DFT results

Crystal & Case & Functional & Remark & Log10 of the zero-point-corrected forward rate per second (at 125 °C) & Log10 of the zero-point-corrected forward rate per second (at 400 °C) & Log10 of the zero-point-corrected reverse rate per second (at 125 °C) & Log10 of the zero-point-corrected reverse rate per second (at 400 °C) \\
\hline
Si dangling bond back-bonded to three N atoms near the interface of Si$_3$N$_4$ on the polar faces of GaN & 5.1 Å into the amorphous Si3N4 from interface 2, the N face, (000-1), of GaN against Si3N4, total charge 0, reaction: among the atoms of Si-H + NH3, a step that breaks Si-H, Si-H and N-H and forms Si-H, Si-H and H-N & RPBE + transition-state theory with a kT/h prefactor & one path at one site in one model; a more direct path may be much lower; not checked against measurements & -10.8 & -0.9 & -10.8 & -0.9 \\
O dangling bond (backed by one Ge) near the interface of GeO2 on Ge(001) & 5.0 Å into the amorphous GeO2 from interface 2, total charge 0, reaction: O-H → bare O + H on a nearby anion & RPBE + transition-state theory with a kT/h prefactor & one path at one site in one model; not checked against measurements & -7.7 & 1.0 & 11.0 & 12.0 \\